Calculated properties

Within DFT-r2SCAN, niobium phosphide [I4$_{1}$md] (remark: doubtful: it includes the strain energy of another functional's geometry) is found to have a formation energy of -1.10 eV per atom.